First-principles data

## β-Si3N4(0001) with 6.0 NH2 and 6.0 NH per nm², surface N atom (bonded to 2 H and Si, and to Hf of the adsorbate; 0.2 Å above the adsorbate-free surface's top heavy atom) beside the adsorbed product of the step N-H* + HfCp(NMe2)3 → N-Hf(NMe2)3* + CpH, coverage 0.67 per nm²
r2SCAN on r2SCAN+rVV10 geometries results
remark: the product may have lower forms
Q$_{Bader}$ of N (ground state): -1.62 e
final-state Bader charge of N, including the core-hole charge: -1.44 e

## OH-terminated amorphous SiO$_2$ (4.1 OH nm⁻²), N atom (in a molecule with no bond to the surface; bonded to 2 C and Zr; one of 3 alike) of intact adsorbed ZrCp(NMe2)3, at a coverage of 0.69/nm²
r2SCAN on r2SCAN+rVV10 geometries results
remark: one small patch, and a learned potential made the glass; the surface is metastable, as it has a lower form; at best metastable, as a reacted form is lower
Q$_{Bader}$ of N (ground state): -1.28 e
final-state Bader charge of N, including the core-hole charge: -1.21 e
core-hole-induced increase in the adsorbate's Bader electron count (overestimates CT): 0.06
range of initial-state N 1s core-level shifts among like atoms (max − min): 0.33 eV

## AlN, Al-site vacancy next to B on the Al site, charge -3, atom: N with 1 B at 1.50 Å and 2 Al at 1.84 to 1.85 Å, 1.5 Å from the defect
r2SCAN results
QTAIM atomic charge of N in the ground state: -2.29 e
Bader charge difference Δq of N (defective minus pristine crystal): 0.11 e

## bare (0001)-oriented ruthenium surface, N atom (bonded to H and 2 C, and to Ru of the surface) of intact adsorbed imidazole, at a coverage of 0.99/nm²
r2SCAN on r2SCAN+rVV10 geometries results
Q$_{Bader}$ of N (ground state): -1.19 e
final-state Bader charge of N, including the core-hole charge: -1.19 e
core-hole-induced increase in the adsorbate's Bader electron count (overestimates CT): 0.76